W2B [I4/mcm], Bi substituting for W, 1 in 16 by r2SCAN+SOC → substitution energy E_sub 5.87 eV
Ta2NbWSe8 [Pmm2], Bi substituting for Se (next to 1 Ta and 2 W), 1 in 16 by vdW-DF-cx (remark: doubtful: it includes the strain energy of another functional's geometry) → substitution energy E_sub 1.91 eV
Mo₂Ir₃Rh₃ [#187], Pt replacing Ir, 1/9 substitution by HSE (remark: doubtful: it includes the strain energy of another functional's geometry) → substitution energy E_sub 0.27 eV
Zr₃Co₈In [#156], Fe replacing Co (site 2 of 4), 1/24 substitution by HSE (remark: doubtful: it includes the strain energy of another functional's geometry) → substitution energy E_sub 0.17 eV
breyite (calcium metasilicate) [#2], Bi replacing Ca (site 1 of 3), 1/6 substitution by LDA (remark: doubtful: it includes the strain energy of another functional's geometry) → substitution energy E_sub 7.23 eV
GaTaO₄ (gallium tantalate) [#65], N replacing O (next to 1 Ga and 2 Ta), 1/16 substitution by rMS-RPBEl (remark: doubtful: it includes the strain energy of another functional's geometry) → substitution energy E_sub 4.61 eV
CuAl2-type iron distannide, Ir replacing Fe, 1/8 substitution by optB88-vdW (remark: not the ground state; doubtful: it includes the strain energy of another functional's geometry) → substitution energy E_sub -0.60 eV
Zr₃Se₂Te₄ [#164], Cl replacing Se, 1/8 substitution by r2SCAN+D3(BJ) → substitution energy E_sub -0.36 eV
MgSc₂GeO₆ [#146], Y replacing Sc (site 1 of 2), 1/14 substitution by r2SCAN+rVV10 (remark: doubtful: the cell isn't fully relaxed) → substitution energy E_sub 0.25 eV
2H-barium nickelate [#194], Ge replacing Ni, 1/6 substitution by GGA-PBEsol → substitution energy E_sub -2.55 eV
TaWMo₃ [#107], Zr replacing W, 1/5 substitution by r2SCAN+SOC → substitution energy E_sub 0.08 eV
tetragonal silver gallium sulfide, Cu replacing Ag, 1/8 substitution by HSE (remark: doubtful: it includes the strain energy of another functional's geometry) → substitution energy E_sub -0.15 eV